Computed values

| crystal | symmetry | case | method | remark | result |
|---|---|---|---|---|---|
| melt-quenched amorphous InGaZnO4 (quench rate 270 K/ps) | - | Zn atom (bonded to 4 O; 3.04 Å from the defect) at an O vacancy (charge +2; the missing O was bonded to 1 Ga and 2 Zn; nearest metals Ga at 2.0 Å, Ga at 3.0 Å, Zn at 3.0 Å, Zn at 3.0 Å and Ga at 3.1 Å) | r²SCAN | such values missed their lab check; a learned potential made the glass; includes a lasting rearrangement of the glass | ⁶⁷Zn NQCC (C_Q) 22.5 MHz; asymmetry parameter of the nuclear quadrupole interaction 0.29 |
| hydroxylated m-HfO2(-111) slab with 2.3 singly coordinated and 2.3 bridge-bonded OH groups per nm² of surface | - | surface Hf atom (bonded to 7 O, and to Cl of the adsorbate; 2.0 Å below the adsorbate-free surface's top heavy atom) beside intact adsorbed Si2Cl6, coverage 0.76 per nm² | PBEsol ΔSCF on r²SCAN+rVV10 geometries | its lab check passed, but had no case like this; partly dissociated, with a bond stretched by over 18%; at best metastable, as a reacted form is lower; less sure for a transition metal in a compound | Hf 4f7/2 binding energy shift relative to the substrate peak 0.20 eV |
| Mo_4 cluster on α-cristobalite SiO2(101) (4.9 Si-H/nm²) | - | unreacted with the surface | HSE06+D3(BJ)//r²SCAN+rVV10 | the same calculation in r2SCAN+rVV10 missed its lab check; rests on an intact structure that is metastable against reacting with the surface; the flat form may be barely stable, or a saddle; the heaped form may be barely stable, or a saddle; the flat form isn't level | energy of the heaped or upright form less the flat-lying form -1.02 eV |
| MgO | Fm-3m | Nb on Mg's site, neutral, 3 unpaired electrons, 1e20 defects/cm³ | r²SCAN + T-matrix and Boltzmann transport | this method missed its lab check; leaves out scattering by the defect's spin or reorientation | mean phonon relaxation rate due to defect scattering at 2 THz 1.0 ns⁻¹; mean phonon relaxation rate due to defect scattering at 3 THz 5.6 ns⁻¹; mean phonon relaxation rate due to defect scattering at 4 THz 23 ns⁻¹; mean phonon relaxation rate due to defect scattering at 6 THz 180 ns⁻¹; mean phonon relaxation rate due to defect scattering at 8 THz 72 ns⁻¹; mean phonon relaxation rate due to defect scattering at 12 THz 130 ns⁻¹ |
| H/Si(100)-(2×1) with one H at each end of every dimer | - | reaction Si-H* + Si2H6 → Si-SiH3* + SiH4 (ligand exchange on a hydrogen-ended surface), 1.18 nm² cell | transition-state theory on HSE06-D3(BJ)//r²SCAN+rVV10 with a CCSD(T) cluster correction | not checked against measurements | log10 of the reaction rate per free site (s⁻¹) from the gas phase at 1 Torr and 100 °C -27.2; log10 of the reaction rate per free site (s⁻¹) from the gas phase at 1 Torr and 200 °C -21.0; log10 of the reaction rate per free site (s⁻¹) from the gas phase at 1 Torr and 300 °C -16.9; log10 of the reaction rate per free site (s⁻¹) from the gas phase at 1 Torr and 400 °C -14.1; log10(k/s⁻¹) from the adsorbed state at 100 °C -22.3; log10(k/s⁻¹) from the adsorbed state at 200 °C -14.9 |
| Y on Mo's site beside a vacancy of S in free-standing monolayer 2H-MoS2 | - | - | r²SCAN+rVV10 + spin-orbit coupling | such values missed their lab check | double acceptor level (−/2−) above Ev 1.82 eV; double acceptor level (−/2−) below Ec -0.09 eV; vacuum-referenced (-1/-2) charge transition level -4.31 eV |
| single gas-phase pair of neutral Mg and Ti atoms | - | lowest electronic state found, head-on collision, by centre-of-mass energy | scalar-relativistic LDA | not checked against measurements | minimum internuclear distance at a collision energy of 1 eV 2.002 Å; minimum internuclear distance at a collision energy of 3 eV 1.786 Å; minimum internuclear distance at a collision energy of 10 eV 1.465 Å; minimum internuclear distance at a collision energy of 30 eV 1.181 Å; minimum internuclear distance at a collision energy of 100 eV 0.896 Å; minimum internuclear distance at a collision energy of 300 eV 0.625 Å |
| 0.25 ML O(hcp)/Ru(0001)-(2×2) | - | O atom (bonded to O, and to 2 Ru of the surface) of intact adsorbed O3, coverage 0.99 per nm² | r²SCAN ΔSCF on r²SCAN+rVV10 geometries | at best metastable, as a reacted form is lower | O 1s binding energy (referenced to the Fermi level, calibrated to one measured line) 531.15 eV |
| a rearranged form of bare β-Ga2O3(010), after adsorbing 5.1 HF per nm² | - | 1.37 nm² cell | r²SCAN+rVV10 | a rebuilt layer, which a real surface needn't reach; from a provisional projection | bond-averaged H-O ICOHP for added H atoms with O coordination number 1 -9.10 eV; avg. H-O bond order from ICOBI, added H on 1 O 0.74 |